Calculated properties

Task: estimate the transition-state theory on rev-vdW-DF2//r²SCAN+rVV10 result for the etch step (*O)3SiF + HF(g) → (*O)2SiF2 + *OH (HF breaking the Si-O back bond, with a neighbouring group of the surface as the proton's relay) on a-SiO2 slab carrying 1.4 free OH per nm² of surface (fourfold-coordinated Si, initially 1.58 Å from F and 1.62/1.64/1.66 Å from its O neighbors, 1.62 Å bond dissociates, 1.45 nm² simulation cell) (remark: r2SCAN+rVV10 missed its lab check on barriers; one patch of a glass that a learned potential made; one site of one small amorphous model; the surface is metastable, as it has a lower form).
Answer: log₁₀[r(1 Torr, 25 °C)/s⁻¹] for reaction from the gas phase (r per free site) -17.6, log₁₀[r(1 Torr, 250 °C)/s⁻¹] for reaction from the gas phase (r per free site) -9.0, log₁₀[r(1 Torr, 600 °C)/s⁻¹] for reaction from the gas phase (r per free site) -4.3, log10 of the rate constant in s⁻¹ for reaction from the adsorbed state at 25 °C -13.7, log10 of the rate constant in s⁻¹ for reaction from the adsorbed state at 250 °C -2.7 and log10 of the rate constant in s⁻¹ for reaction from the adsorbed state at 600 °C 3.1

Task: estimate the transition-state theory on r²SCAN+rVV10 result for the etch step (*Ge)2(*GeH)GeH + HF(g) → (*Ge)(*GeH)GeHF + *GeH (HF breaking the Ge-Ge back bond) on hydrogen-passivated Ge(100)-2×1 surface with one hydrogen atom on each dimer atom (lateral cell size: 1.28 nm²) (remark: this method missed its lab check on barriers).
Answer: log₁₀[r(1 Torr, 25 °C)/s⁻¹] for reaction from the gas phase (r per free site) -20.4, log₁₀[r(1 Torr, 250 °C)/s⁻¹] for reaction from the gas phase (r per free site) -10.3, log₁₀[r(1 Torr, 600 °C)/s⁻¹] for reaction from the gas phase (r per free site) -4.8, log10 of the rate constant in s⁻¹ for reaction from the adsorbed state at 25 °C -15.0 and log10 of the rate constant in s⁻¹ for reaction from the adsorbed state at 250 °C -3.4

Task: estimate the transition-state theory on HSE06-D3(BJ)//r²SCAN+rVV10 with a CCSD(T) cluster correction result for the etch step (*Si)SiCl3 + H2O(g) → *SiH + SiCl3(OH)(g) (H2O breaking the last Si-Si back bond) on Si(111) surface with each topmost Si atom bonded to one H atom (lateral cell size: 1.15 nm²) (remark: r2SCAN+rVV10 missed its lab check on barriers).
Answer: log₁₀[r(1 Torr, 25 °C)/s⁻¹] for reaction from the gas phase (r per free site) -28.6, log₁₀[r(1 Torr, 250 °C)/s⁻¹] for reaction from the gas phase (r per free site) -15.3, log₁₀[r(1 Torr, 600 °C)/s⁻¹] for reaction from the gas phase (r per free site) -8.1 and log10 of the rate constant in s⁻¹ for reaction from the adsorbed state at 25 °C -22.5

Q: What does transition-state theory on HSE06-D3(BJ)//r²SCAN+rVV10 with a CCSD(T) cluster correction give for the reaction AsH3(g) → AsH2* + H* (dissociative adsorption; AsH2 goes to the Si atom and H to the Ge atom) at two bonded surface atoms (bare Si and bare Ge) on otherwise H-saturated Si(110) (1.25 nm² simulation cell) (remark: r2SCAN+rVV10 missed its lab check on barriers)?
A: The log10 of the gas-surface reaction rate in s⁻¹ per free site at a reactant gas pressure of 1 Torr and 400 °C is 2.8, the log10 of the gas-surface reaction rate in s⁻¹ per free site at a reactant gas pressure of 1 Torr and 600 °C is 2.8, the log10 of the gas-surface reaction rate in s⁻¹ per free site at a reactant gas pressure of 1 Torr and 800 °C is 2.8, the log10 of the gas-surface reaction rate in s⁻¹ per free site at a reactant gas pressure of 1 Torr and 1000 °C is 2.8, the log10 of the rate constant in s⁻¹ from the adsorbed state at 400 °C is 7.8 and the log10 of the rate constant in s⁻¹ from the adsorbed state at 600 °C is 8.9.